{"compound": "NbRu2Al", "space_group": "Fm-3m", "method": "MS1", "density of states within about 0.2 eV of the Fermi energy [states/eV per atom]": 0.040}
{"compound": "Zr4InN2S", "space_group": "P-6m2, No. 187", "method": "LDA", "density of states within about 0.2 eV of the Fermi energy [states/eV per atom]": 0.379}
{"compound": "Pt-Ag compound PtAg5", "space_group": "Cmmm, No. 65", "method": "N12", "density of states within about 0.2 eV of the Fermi energy [states/eV per atom]": 0.262}
{"compound": "1T-NbTe2", "space_group": "P-3m1", "method": "vdW-DF2", "density of states within about 0.2 eV of the Fermi energy [states/eV per atom]": 0.830, "Fermi-surface average of v_F [10⁵ m/s]": 3.317}
{"compound": "Ru5Cu3", "space_group": "P-6m2", "system": "on the lattice of Ru5Pt3", "method": "PBEsol+SOC", "density of states within about 0.2 eV of the Fermi energy [states/eV per atom]": 0.806}
{"compound": "Ru3Zn", "space_group": "P-6m2", "method": "r2SCAN", "density of states within about 0.2 eV of the Fermi energy [states/eV per atom]": 0.560, "Fermi-surface average of v_F [10⁵ m/s]": 5.211}
{"compound": "CaAuCuSi2", "space_group": "I-4m2", "method": "SOGGA11", "density of states within about 0.2 eV of the Fermi energy [states/eV per atom]": 0.309}
{"compound": "Zr3CN2", "space_group": "P-62m, No. 189", "method": "HISS", "density of states within about 0.2 eV of the Fermi energy [states/eV per atom]": 0.297}
{"compound": "dizirconium silicide", "space_group": "I4/mcm, No. 140", "method": "BLYP", "density of states within about 0.2 eV of the Fermi energy [states/eV per atom]": 0.583}
{"compound": "SrCu2GeP", "space_group": "I4mm, No. 107", "system": "on the lattice of SrPd2GeP", "method": "HSE06", "density of states within about 0.2 eV of the Fermi energy [states/eV per atom]": 0.215}
{"compound": "cubic Pt3Al", "method": "vdW-DF2", "density of states within about 0.2 eV of the Fermi energy [states/eV per atom]": 0.835, "Fermi-surface average of v_F [10⁵ m/s]": 3.585}
{"compound": "Li-Rh-Ga compound LiRhGa2", "space_group": "Fm-3m, No. 225", "method": "r2SCAN", "density of states within about 0.2 eV of the Fermi energy [states/eV per atom]": 0.343, "Fermi-surface average of v_F [10⁵ m/s]": 9.038, "direction-averaged Drude plasma frequency [eV]": 7.556, "mean ρ_0 × λ over crystal directions [10⁻¹⁶ Ω m²]": 8.239}
{"compound": "LaMnSi3", "space_group": "I4mm", "method": "r2SCAN", "density of states within about 0.2 eV of the Fermi energy [states/eV per atom]": 0.548}
{"compound": "Co-Al-Sn compound Co4Al3Sn", "space_group": "P4/mmm, No. 123", "method": "LDA", "density of states within about 0.2 eV of the Fermi energy [states/eV per atom]": 0.524}
{"compound": "B2 RhIn", "system": "-2% biaxial strain in the (001) plane", "method": "r2SCAN+rVV10", "density of states within about 0.2 eV of the Fermi energy [states/eV per atom]": 0.338, "Fermi-surface average of v_F [10⁵ m/s]": 6.479, "mean in-plane stress σ_∥ (positive = tensile) [GPa]": -0.165}
{"compound": "zinc-blende cupric oxide", "system": "+2.4% uniaxial strain along [110], other dimensions held", "method": "LDA", "density of states within about 0.2 eV of the Fermi energy [states/eV per atom]": 1.142, "Fermi-surface average of v_F [10⁵ m/s]": 2.859, "energy relative to the unstrained structure [meV per atom]": 3.835, "uniaxial stress (tension positive) [GPa]": 5.205}
{"compound": "La-Cu-In compound La4CuIn3", "space_group": "Pmm2, No. 25", "system": "+1% uniaxial strain along [010]", "method": "HISS+SOC", "density of states within about 0.2 eV of the Fermi energy [states/eV per atom]": 0.662}
{"compound": "Sc4MoAl3", "space_group": "I4/mmm", "method": "HSE06", "density of states within about 0.2 eV of the Fermi energy [states/eV per atom]": 0.305}
{"compound": "MoGeO2", "space_group": "C2/m, No. 12", "system": "-2% biaxial strain in the (010) plane", "method": "PBEsol", "density of states within about 0.2 eV of the Fermi energy [states/eV per atom]": 0.339, "Fermi-surface average of v_F [10⁵ m/s]": 6.190, "mean in-plane stress σ_∥ (positive = tensile) [GPa]": -7.060}
{"compound": "Au2SnSTe2", "space_group": "P3m1, No. 156", "method": "optB88-vdW", "density of states within about 0.2 eV of the Fermi energy [states/eV per atom]": 0.554}
{"compound": "Ag-La-Cu compound Ag2LaCu", "space_group": "F-43m, No. 216", "method": "PBEsol", "density of states within about 0.2 eV of the Fermi energy [states/eV per atom]": 0.607, "Fermi-surface average of v_F [10⁵ m/s]": 4.606}
{"compound": "Sc-Ni-Pb compound ScNi2Pb", "space_group": "Fm-3m, No. 225", "method": "rMS-RPBEl", "density of states within about 0.2 eV of the Fermi energy [states/eV per atom]": 0.604, "Fermi-surface average of v_F [10⁵ m/s]": 4.196}
{"compound": "gold tin antimonide AuSn2Sb", "space_group": "R-3m, No. 166", "method": "AM05", "density of states within about 0.2 eV of the Fermi energy [states/eV per atom]": 0.473, "Fermi-surface average of v_F [10⁵ m/s]": 9.289}
{"compound": "NbVMn2", "space_group": "Fm-3m", "system": "on the lattice of NbVMo2", "method": "PBEsol", "remark": "doubtful", "density of states within about 0.2 eV of the Fermi energy [states/eV per atom]": 0.835, "Fermi-surface average of v_F [10⁵ m/s]": 2.888, "spin polarisation near the Fermi level [%]": 27.59, "highest spin magnetic moment among all atomic sites [Bohr magnetons]": 1.393}